DFT results

| compound | system | functional | remark | result |
|---|---|---|---|---|
| an isolated pair of neutral V and Mn atoms | lowest electronic state found, spin-unrestricted | scalar-relativistic r2SCAN | - | expectation value of S² (0.2 Å apart) 6.01; expectation value of S² (0.25 Å apart) 0.00; expectation value of S² (0.3 Å apart) 0.00; expectation value of S² (0.35 Å apart) 0.00; expectation value of S² (0.4 Å apart) 2.02; expectation value of S² (0.45 Å apart) 2.03 |
| I atom transfer from adsorbed SiF3I to the Si-terminated NbSi2(10-12) surface, leaving SiF3* | - | r2SCAN+rVV10//rev-vdW-DF2 | not checked against measurements | reaction energy (each species adsorbed separately) -1.37 eV |
| plasma-free ALD of Mo metal on Mo(110) by successive pulses of Mo(C6H6)(CO)3, O2 and H2 | doses: 10 Pa for 2 s then 100 Pa for 10 s then 100 Pa for 10 s, with 5 s purges | a mean-field microkinetic model on r2SCAN+rVV10//rev-vdW-DF2 (worse than guessing on published processes) | this model missed its lab check; the model has no sink for the precursor's carbon, so any that stays limits growth; saturation is unsure, as dense layers rebuild the surface; self-limited growth, with solid MoO2 favoured | net Mo growth per cycle (300 °C) 2.4 atoms/nm² |
| bond-switching model of amorphous SiO2 at normal density | reaction Si-O + HF → Si-F + H-O of one molecule with one Si-O bond, state: pre-reaction complex, site: one bond selected for low TS energy, length: 1.62 Å, attacked Si neighbours: 4 O, leaving O neighbours: 2 Si, bond angle at leaving O: 122° | r2SCAN+rVV10 | the glass is a bond-switching model | Bader charge of the attacked Si 3.26 e; Bader charge of the leaving O -1.62 e; Bader charge of the molecule's F -0.78 e; Bader charge of the transferred H 0.75 e |